DFT results

MgSc3In (Cmcm), (001) surface, 9.3 Å film / r²SCAN / density of electronic states g(E) within roughly 0.2 eV on either side of the Fermi level 1.154 states/eV per atom
Ni3In (P63/mmc), (10-10) surface, 4.6 Å film / BEEF-vdW / density of electronic states g(E) within roughly 0.2 eV on either side of the Fermi level 1.226 states/eV per atom / DOS spin polarization near E_F -56.29 % / highest spin moment of any atom 0.425 μB
AlAgZr (110) surface (Cmcm, no. 63), 9.1 Å film / DFT-LDA / density of electronic states g(E) within roughly 0.2 eV on either side of the Fermi level 0.803 states/eV per atom
ZnRh5Fe4 (P4/mmm, no. 123) / GGA-PBEsol / density of electronic states g(E) within roughly 0.2 eV on either side of the Fermi level 0.723 states/eV per atom / DOS spin polarization near E_F -62.85 % / highest spin moment of any atom 3.209 μB
Ag6Au2Sb (010) surface (Immm, no. 71), 13.0 Å film / r²SCAN / density of electronic states g(E) within roughly 0.2 eV on either side of the Fermi level 0.309 states/eV per atom
FeMnS3 (P21/m, no. 11) / GGA-PBEsol / density of electronic states g(E) within roughly 0.2 eV on either side of the Fermi level 0.702 states/eV per atom / DOS spin polarization near E_F -30.30 % / polycrystalline shear modulus in the Voigt-Reuss-Hill approximation 53.99 GPa / Hill Young's modulus E_H 128.0 GPa / highest spin moment of any atom 2.175 μB / Poisson's ratio from the Hill-averaged bulk and shear moduli 0.186
FeVTa2 (Fm-3m, no. 225) / r²SCAN / density of electronic states g(E) within roughly 0.2 eV on either side of the Fermi level 0.923 states/eV per atom / mean Fermi velocity ⟨v_F⟩ 2.881 10⁵ m/s
Sn3IrLa (I4mm, no. 107) / optB88-vdW / density of electronic states g(E) within roughly 0.2 eV on either side of the Fermi level 0.325 states/eV per atom
SnIn2Rh2, slab cut parallel to the (10-10) plane, about 8 Å thick (on the ordered crystal's own axes), with Pb for the outermost In / SOGGA / density of electronic states g(E) within roughly 0.2 eV on either side of the Fermi level 0.526 states/eV per atom
MoTiSe4 (C2/m, no. 12), free-standing 2D crystal, 1 layer / MS1 / density of electronic states g(E) within roughly 0.2 eV on either side of the Fermi level 0.519 states/eV per atom
TaVC2, slab cut parallel to the (100) plane, about 13 Å thick, with Cr for the outermost V / r²SCAN (remark: doubtful) / density of electronic states g(E) within roughly 0.2 eV on either side of the Fermi level 0.363 states/eV per atom / DOS spin polarization near E_F 24.03 % / highest spin moment of any atom 1.967 μB
AlMo2 (10-11) surface (P-3m1, no. 164), 11.0 Å film / GGA-PBEsol / density of electronic states g(E) within roughly 0.2 eV on either side of the Fermi level 0.605 states/eV per atom
IrV9 (C2/m, no. 12) / HSEsol / density of electronic states g(E) within roughly 0.2 eV on either side of the Fermi level 0.853 states/eV per atom
Ga2Cu2MgSr (11-20) surface (P-3m1, no. 164), 8.5 Å film / HSE12 / density of electronic states g(E) within roughly 0.2 eV on either side of the Fermi level 0.324 states/eV per atom
Pd3Rh (100) surface (I4/mmm, no. 139), 7.7 Å film / HSE12s / density of electronic states g(E) within roughly 0.2 eV on either side of the Fermi level 0.429 states/eV per atom / DOS spin polarization near E_F -71.97 % / highest spin moment of any atom 1.793 μB
Cu3NiPt2 (C2/m, no. 12) / GGA-PBEsol / density of electronic states g(E) within roughly 0.2 eV on either side of the Fermi level 0.601 states/eV per atom